1. Co$_{4}$HfP$_{2}$ [P4$_{2}$/mnm]: r2SCAN net magnetization 0.00 μB per atom
2. HgO$_{5}$RuSr [P6$_{3}$/m]: r2SCAN net magnetization 0.00 μB per atom
3. CoLi$_{2}$O$_{6}$Si$_{2}$ [Fdd2]: r²SCAN+U net magnetization 0.00 μB per atom
4. CoIrSc$_{2}$ [P4/mmm]: r2SCAN net magnetization 0.07 μB per atom
5. tundrite-(Ce) (C$_{2}$Ce$_{2}$Na$_{2}$O$_{12}$SiTi): r²SCAN+U net magnetization 0.10 μB per atom
6. Al$_{2}$MnRh [P4/mmm]: r2SCAN net magnetization 0.00 μB per atom
7. Na$_{3}$S$_{6}$UY$_{2}$ [C2/m]: r2SCAN net magnetization 0.00 μB per atom
8. CsF$_{12}$K$_{2}$Mo$_{3}$ [R-3m]: r²SCAN+U net magnetization 0.17 μB per atom
9. Co$_{6}$W$_{7}$ [R-3m]: r2SCAN net magnetization 0.00 μB per atom
10. LaMn2Al9 [P6/mmm]: r2SCAN net magnetization 0.00 μB per atom
11. IrMn$_{4}$W [F-43m]: r2SCAN net magnetization 0.00 μB per atom
12. Bi$_{2}$MgY [P4/nmm]: r²SCAN+rVV10 net magnetization 0.13 μB per atom
13. CeCoP [I41md]: r2SCAN net magnetization 0.03 μB per atom
14. Cs3CrSe2S2 [Fmm2]: r²SCAN+rVV10 net magnetization 0.12 μB per atom
15. CsBe2UCl8 [R-3]: r²SCAN+U net magnetization 0.25 μB per atom
16. GdK$_{4}$Np$_{3}$O$_{12}$ [Im-3m]: r2SCAN net magnetization 0.00 μB per atom
17. CuF$_{6}$GaNa [P-31c]: r2SCAN net magnetization 0.11 μB per atom
18. MnRu2Rh9 [P-1]: r2SCAN net magnetization 0.00 μB per atom
19. PdTi$_{3}$V [Ima2]: r2SCAN net magnetization 0.02 μB per atom
20. YMn3Al9 [C2/m]: r2SCAN net magnetization 0.00 μB per atom
21. Co$_{2}$GaIr$_{2}$Ti$_{2}$Zn [P-4m2]: r2SCAN net magnetization 0.00 μB per atom
22. FGdO$_{3}$Se [P-1]: r2SCAN net magnetization 1.17 μB per atom
23. Al$_{3}$CoHfRh$_{2}$Zr$_{2}$ [Amm2]: r2SCAN net magnetization 0.00 μB per atom
24. V2Pt9Zn [P4/mmm]: r2SCAN net magnetization 0.00 μB per atom